DFT results

SnSe5 [C2/m]
functional: r2SCAN+rVV10
shear modulus of elasticity: 18 GPa
Young's modulus of elasticity: 46 GPa

Be4Al5V3O16 [Pmn21]
functional: r2SCAN+U
shear modulus of elasticity: 142 GPa
Young's modulus of elasticity: 352 GPa

ZrNi4Ag [F-43m]
functional: r²SCAN
shear modulus of elasticity: 91 GPa
Young's modulus of elasticity: 235 GPa

ThTe2 [P-3m1]
functional: r2SCAN+rVV10
shear modulus of elasticity: 12 GPa
Young's modulus of elasticity: 30 GPa

orthorhombic InS
functional: r2SCAN+rVV10
shear modulus of elasticity: 21.6 GPa
Young's modulus of elasticity: 53.6 GPa

PtHg [C2/m]
functional: r²SCAN
shear modulus of elasticity: 29 GPa
Young's modulus of elasticity: 81 GPa

Ti4Fe3Rh4Sn4 [P-43m]
functional: r²SCAN
shear modulus of elasticity: 66 GPa
Young's modulus of elasticity: 173 GPa

B33 TiNi [Cmcm]
functional: r²SCAN
shear modulus of elasticity: 44.8 GPa
Young's modulus of elasticity: 123 GPa
observed: TiNi (austenite, Pm-3m): Young's modulus 83 GPa; TiNi (phase not stated): shear modulus 27 GPa (parent (austenite) phase)